Q: What does DD-r²SCAN give for Te on As's site next to a vacancy of Ga in zinc-blende GaAs (F-43m) (in its lowest form at each charge)?
A: The transition level above valence band (-1/-2) is 0.52 eV, the pressure coefficient of the transition level's height above the valence band (-1/-2) is -7 meV/GPa and the pressure coefficient of the transition level's depth below the conduction band (-1/-2) is 121 meV/GPa.

Q: What does RPBE on r²SCAN geometries give for dissolved Ge in trigonal tantalum hemicarbide (Ta$_2$C) (P$\bar{3}$m1) (rich limits from the elemental reference phases or the onset of spontaneous vacancy formation, neglecting secondary compound phases) (remark: the same calculation in r2SCAN missed its lab check)?
A: The equilibrium activation energy of diffusion by Ta vacancies, from its most stable site (Ta-rich) is 8.22 eV and the equilibrium activation energy of diffusion by Ta vacancies, from its most stable site (C-rich) is 6.94 eV.

Task: estimate the RPBE on rescaled r²SCAN geometries result for P trapped at a vacancy of Al in cubic platinum dialuminide (PtAl$_2$) (Fm$\bar{3}$m) (remark: not checked against measurements; the lowest interstitial has a host atom off its site, which may take a high barrier to reach; in the undisturbed crystal it would dissolve less, bind to vacancies much more strongly and perhaps move faster).
Answer: log10 of the vacancies per host atom needed to trap half of the P (100 °C) -18.2, log10 of the vacancies per host atom needed to trap half of the P (400 °C) -9.9 and log10 of the vacancies per host atom needed to trap half of the P (800 °C) -6.1

Q: What does PBE0-D3(BJ)/SMD//B3LYP-D4 give for Si(OSiH$_3$)(SiH$_3$)$_2$-H + H2O (aq, NH$_3$-assisted), Si-H bond cleavage (native oxide of Si cluster) (with 3 extra explicit water molecules and 1 M etchant, via an associative route) (remark: this method missed its lab check; the change with temperature is unreliable)?
A: The log10 of the Eyring rate per bond in s⁻¹ (80 °C, 1 mol/L of etchant) is 2.8.

Task: estimate the rev-vdW-DF2 result for an ordered monolayer of the phosphonic acid C11H23O3P (R-PO(OH)2 → RPO3H* + H*, R = undec-10-enyl, H* on a surface anion) on pristine anatase TiO$_2$(101) (remark: not checked against measurements; a small difference, which magnifies errors; at one density or more, protons moved, so the layer isn't quite the equation's product).
Answer: reaction energy per added molecule (on going from 3.45 to 5.17 per nm², negative if favourable) -2.1 eV

Task: estimate the DD-RSH-CAM result for the point defect $\mathrm{Re_{Ti}}$ in rhombohedral PZT 50/50 (Pb$_2$ZrTiO$_6$) (R3m) (remark: spin-orbit coupling matters here, and is left out; less sure for a partly filled d or f shell; a charge may not be stable).
Answer: transition level above valence band (+2/+1) 2.06 eV, transition level below conduction band (+2/+1) 2.36 eV, transition level above valence band (+1/0) 2.16 eV and transition level below conduction band (+1/0) 2.26 eV

Task: estimate the r2SCAN result for MgZnO2 (Pmc21) with Ce on 12.5% of the Mg sites (2.6×10²¹ cm⁻³) (ordered alloy, periodic array of neutral dopants, at the undoped r2SCAN lattice, no spin-orbit coupling) (remark: the same calculation in HSE06 missed its lab check; the Fermi level is uncertain).
Answer: Fermi level above the valence band edge 4.142 eV and rise of the absorption edge 1.509 eV

Task: estimate the r²SCAN on PBEsol geometries result for a-Ti$_{24}$W$_{36}$N$_{40}$ (quenched from the melt) (remark: its elements have begun to separate, so it may depend on the cell's size; a learned potential made the glass).
Answer: rough share of the projected density of states at the Fermi level (on Ti) 36 %, rough share of the projected density of states at the Fermi level (on W) 57 % and rough share of the projected density of states at the Fermi level (on N) 7 %

Q: What does r2SCAN give for $\mathrm{Sn_{In}}$-$\mathrm{H_{i}}$ in cubic indium(III) phosphide (F$\bar{4}$3m) (most stable configuration of each charge state) (remark: the pair may not be bound)?
A: The lowest principal value of the elastic dipole (positive if it expands the crystal) (charge +2, Fermi level at the valence band top) is 6.2 eV, the middle principal value of the elastic dipole (positive if it expands the crystal) (charge +2, Fermi level at the valence band top) is 6.4 eV and the highest principal value of the elastic dipole (positive if it expands the crystal) (charge +2, Fermi level at the valence band top) is 9.6 eV.

Q: What does r²SCAN+rVV10 give for a shorted capacitor of wurtzite Zn0.67Mg0.33O (0001) between Al-ended NiAl(001) electrodes (8 cation planes thick, ordered alloy with zigzag chains of the rarer cation, CsCl-type NiAl strained to fit the film, single domain) (remark: not checked against measurements; an interface reacted; sensitive to the k-mesh; carriers spilled into the film in r2SCAN+rVV10, so barriers and fields reflect a pinned band edge, not the interface)?
A: The out-of-plane electric field in the film (negative if it opposes the polarization) is 2.4 MV/cm.

Task: estimate the LDA result for 6-layer WS$_2$ in the AbA/BcB/AbA/BcB/CaC/AbA stacking order (stacking written from the bottom layer up, anion sites capitalized) (remark: not checked against measurements).
Answer: spacing between the facing atomic planes of layers 1 and 2 (from the bottom) 2.934 Å, spacing between the facing atomic planes of layers 2 and 3 (from the bottom) 2.943 Å, spacing between the facing atomic planes of layers 3 and 4 (from the bottom) 2.944 Å, spacing between the facing atomic planes of layers 4 and 5 (from the bottom) 2.941 Å and spacing between the facing atomic planes of layers 5 and 6 (from the bottom) 2.934 Å

Task: estimate the r²SCAN-D4//ωB97X-D3(BJ) result for the gas-phase dissociation Cr(CO)5(SMe2) → Cr(CO)4(SMe2) + CO (remark: not checked against measurements).
Answer: bond dissociation energy at 0 K 1.73 eV

Task: estimate the r²SCAN+rVV10 result for 7.5 HCl nm⁻² on initially bare hexagonal La$_2$O$_3$(0001) (lateral cell area of 1.20 nm²) (remark: a rebuilt layer, which a real surface needn't reach).
Answer: mean Bader charge (added Cl bonded to 3 La) -0.77 e and mean Cl-La bond length (added Cl bonded to 3 La) 3.022 Å

Q: What does r2SCAN give for the point defect $\mathrm{N_{O}}$ in o-hafnia (Pca2$_1$) (4-coordinate O site, mean O–Hf bond length 2.18 Å, spin-only moments 1 μB (charge 0) and 0 μB (charge -1), charge 0 in a higher-lying local minimum) (remark: such barriers missed their lab check, and real ones can be far lower)?
A: The classical capture barrier from the configuration-coordinate curves (electron capture at charge 0) is 1.65 eV, the Marcus capture barrier (electron capture at charge 0) is 2.05 eV, the classical capture barrier from the configuration-coordinate curves (hole capture at charge -1) is 0.00 eV and the Marcus capture barrier (hole capture at charge -1) is 0.00 eV.

Task: estimate the PBEsol + Landauer transport result for RuAl (CsCl structure) Σ3 (111)[1$\bar{1}$0] STGB containing Mo substituted for Al (solute concentration per unit boundary area: 3.24 nm⁻²) (remark: the same calculation in r2SCAN missed its lab check on pure metals' clean boundaries; the solute hardly binds there; the solute's site lies off the boundary plane; the functionals differ widely on the added resistance; may not be converged).
Answer: specific resistance added to the clean boundary's -0.020 fΩ m², specific resistance 1.48 fΩ m², mean electron reflection probability 67.2 % and Landauer conductance per area 0.4548 ×10¹⁵ S/m²

Task: estimate the ωB97M-V/SMD//B3LYP-D4 result for the aqueous SiH$_2$F-SiH$_3$ + H2O reaction assisted by H$_3$PO$_4$ (Si–Si cleavage in a cluster model of silicon) (with 3 extra explicit water molecules and 1 M etchant, via an associative route) (remark: this method missed its lab check; the vibrations don't confirm a saddle).
Answer: Gibbs energy of the second transition state relative to the separated reactants (Si-Si breaks, 25 °C) 103.7 kJ/mol